Simulation summary

Within DFT (PBEsol), NaMg$_{2}$Cd$_{2}$P$_{3}$ (space group R$\bar{3}$m, #166) is found to have a formation energy of -0.41 eV/atom.
Within optB86b-vdW, YOBr (space group P4/nmm, #129) is found to have a formation energy of -3.09 eV/atom.
Within r2SCAN meta-GGA, NaLuAg$_{6}$O$_{8}$ (space group Pm$\bar{3}$, #200) is found to have a formation energy of -0.88 eV/atom.
Within r2SCAN meta-GGA, CaZnH4 (space group I-42m) is found to have a formation energy of -0.34 eV/atom.
Within r2SCAN meta-GGA, LiNbIrSn (space group F-43m) is found to have a formation energy of -0.39 eV/atom.
K$_{2}$TiOS$_{2}$ (space group Cmc2$_{1}$, #36) (no spin) was studied in DFT (PBE), where its formation energy equals -1.79 eV/atom.
Li$_{2}$CdGe (space group Pmmn, #59) was studied in r2SCAN meta-GGA, where its formation energy equals -0.28 eV/atom.
MnAg$_{10}$O$_{2}$ (space group R$\bar{3}$m, #166) was studied in r2SCAN meta-GGA, where its formation energy equals -0.44 eV/atom.
GeB$_{2}$O$_{5}$ (space group P$\bar{4}$2$_{1}$m, #113) was studied in DFT (PBE), where its formation energy equals -1.99 eV/atom.
Within r2SCAN0, Cs$_{2}$LiAlF$_{6}$ (space group Fm$\bar{3}$m, #225) is found to have a formation energy of -3.46 eV/atom.
Within r2SCAN meta-GGA, V$_{2}$FePt$_{3}$ (space group P4/nmm, #129) is found to have a formation energy of -0.58 eV/atom.
Within HSE06 hybrid DFT, Hf$_{4}$Ta$_{2}$O$_{13}$ (space group P1, #1) is found to have a formation energy of -3.36 eV/atom.
Within r2SCAN+U, CoMn$_{2}$F$_{6}$ (space group P2/m, #10) is found to have a formation energy of -2.72 eV/atom.
Within r2SCAN+rVV10, NaTl$_{2}$VSe$_{4}$ (space group I$\bar{4}$2m, #121) is found to have a formation energy of -0.78 eV/atom.
AgF$_{2}$ (space group C2/c, #15) was studied in r2SCAN meta-GGA, where its formation energy equals -1.27 eV/atom. In the lab, AgF2 (Pbca) shows a formation enthalpy of -87.3 kcal/mol (298 K).
YPtSn (space group Pnma, #62) was studied in r2SCAN meta-GGA, where its formation energy equals -1.17 eV/atom.
Within r2SCAN meta-GGA, YFe2P2 (space group I4/mmm) is found to have a formation energy of -0.89 eV/atom.
RhIr$_{2}$Si$_{2}$ (space group P$\bar{3}$m1, #164) (no spin) was studied in DFT (PBE), where its formation energy equals -0.69 eV/atom.
Within r2SCAN+rVV10, KCuS (space group Pnma) is found to have a formation energy of -0.83 eV/atom.
MgTi$_{3}$CN$_{3}$ (space group Pm$\bar{3}$m, #221) was studied in r2SCAN meta-GGA, where its formation energy equals -1.54 eV/atom.
Cs$_{3}$SrAlSn$_{3}$ (space group Cmc2$_{1}$, #36) was studied in r2SCAN meta-GGA, where its formation energy equals -0.35 eV/atom.
AlSb (space group Pa$\bar{3}$, #205) was studied in DFT (PBE), where its formation energy equals -0.06 eV/atom. As measured, AlSb (zincblende, F-43m) has a formation enthalpy of -50.4 kJ/mol, or -0.261 eV/atom (298.15 K).
CsLiMn2As2 (space group Pmmn) was studied in r2SCAN+rVV10, where its formation energy equals -0.58 eV/atom.
CdFeO$_{3}$ (space group R$\bar{3}$, #148) was studied in r2SCAN meta-GGA, where its formation energy equals -1.32 eV/atom.